| Compound | Case | Theory | Remark | Result |
|---|---|---|---|---|
| the reaction CH3OH* + O* → CH3O* + OH* on Mo(111) | - | r²SCAN+rVV10//rev-vdW-DF2 | not checked against measurements | reaction energy relative to isolated adsorbed species, without coadsorbate interactions -0.61 eV |
| reaction Zn(hfac)* → Zn* + hfac* on Rh(111) | hfac: hexafluoroacetylacetonate | RPBE//rev-vdW-DF2 | this method puts whole depositions too far uphill | reaction energy relative to isolated adsorbed species, without coadsorbate interactions 0.03 eV |
| bare Ru(0001) | reaction Ru(EtCp)(NC4H4) → Ru(EtCp)* + NC4H4* (Ru(EtCp)(NC4H4) = (ethylcyclopentadienyl)(pyrrolyl)ruthenium) at a full inhibitor layer of acetylacetone (enol) (bound by Hacac → C5H7O2* + ½ H2; 2.5 per nm²), 1.57 nm² cell | r²SCAN+rVV10 | not checked against measurements; the inhibitors move aside, over an unknown barrier | final-state energy with products adsorbed, relative to reactants at infinite separation 0.84 eV |
| reaction IrO(hfac)* → Ir(hfac)* + O* on Ir(211) | hfac: hexafluoroacetylacetonate | RPBE//rev-vdW-DF2 | this method puts whole depositions too far uphill | reaction energy relative to isolated adsorbed species, without coadsorbate interactions -0.69 eV |
| Pt(111) with its terrace covered by 0.9 Cl per nm² | etch step *PtCl + *Cl → PtCl2(g) (the Pt is an adatom, and takes Cl from the terrace), 1.07 nm² cell | r²SCAN+rVV10 | not checked against measurements; its electronic state is in doubt | energy of reaction to the adsorbed products, desorption energy not included 0.18 eV; energy change to the adsorbed product in its lowest-energy binding mode found -0.18 eV |
| loss of one H from AlH₂(N(CH₃)₂)* to form AlH(N(CH₃)₂)* and H* on tungsten (110) | - | r²SCAN+rVV10//rev-vdW-DF2 | this method puts whole depositions too far uphill | reaction energy relative to isolated adsorbed species, without coadsorbate interactions -0.23 eV |
| the reaction SiF3N(CH3)2* → SiF2N(CH3)2* + F* on Si-terminated C54-TiSi2(111) | - | rev-vdW-DF2 | not checked against measurements | reaction energy relative to isolated adsorbed species, without coadsorbate interactions -0.39 eV |
| amorphous SiO₂ with 4.1 OH groups per square nanometer | reaction O-H* + O-AlMe2* → (O)2AlMe* + CH4 (later ligand exchange; following O-H* + AlMe3 → O-AlMe2* + CH4; the grafted Al is bonded to one O and one OH of the surface), 1.45 nm² cell | r²SCAN+rVV10 | not checked against measurements; one patch of a glass that a learned potential made | reaction energy with products at infinite separation -0.65 eV; E_rxn, adsorbed final state, no desorption -1.01 eV; desorption energy of the gaseous product 0.37 eV |
| amorphous Si₃N₄ with surface densities of 4.3 NH₂ and 4.3 NH per nm² | reaction N-H* + HfCl4 → N-HfCl3* + HCl at a full inhibitor layer of hexafluoroacetylacetone (enol) (bound by Hhfac + NH2* → C5HO2F6* + NH3; 1.7 per nm²), less one molecule per cell,, 1.16 nm² cell | ωB97M-V//r²SCAN+rVV10 | not checked against measurements; its edge-sharing tetrahedra may be unusually reactive; one patch of a glass that a learned potential made; the slab has a lower form | ΔE_rxn (separated reactants → separated products) -0.45 eV |
| amorphous HfO₂ surface bearing 6.7 OH groups per nm² | reaction O-[C4H12NSi]* + Hf(NMe2)4 → O-Hf(NMe2)3* + [C4H12NSi]NMe2 (Hf(NMe2)4 = tetrakis(dimethylamido)hafnium) at a full inhibitor layer of bis(dimethylamino)dimethylsilane (bound by SiMe2(NMe2)2 + H* → SiC4H12N* + C2H7N; 1.7 per nm²), 1.19 nm² cell | HSE06-D3(BJ)//r²SCAN+rVV10 | not checked against measurements; one patch of a glass that a learned potential made; other bonds change too | final-state energy with products adsorbed, relative to reactants at infinite separation 0.09 eV; ΔE_rxn (separated reactants → separated products) -0.43 eV |
| surface reaction PH(ads) → H(ads) + P(ads) on Al/Ir-terminated IrAl(110) | - | optB88-vdW//rev-vdW-DF2 | not checked against measurements | reaction energy relative to isolated adsorbed species, without coadsorbate interactions -0.46 eV |